First-principles data

Task: estimate the r²SCAN+rVV10 result for the band of the Si-Cl stretch of Cl bonded to Si (one mode per cell) at the reacting site after the step O-H* + SiMe3Cl → O-SiMe2Cl* + CH4 on amorphous SiO2 with 4.1 OH per nm² (1.5 nm² cell) (remark: such values missed their lab check in r2SCAN+rVV10; one small patch, and a learned potential made the glass; the product may have lower forms; less sure, as it couples to atoms that were held).
Answer: band position (harmonic approximation) 466 cm^-1 and harmonic wavenumber with deuterium substituted for hydrogen 452 cm^-1